Simulation summary

fluorite-type barium fluoride; DFT-r2SCAN; centre of gravity of the occupied Ba p-orbital PDOS: -8.04 eV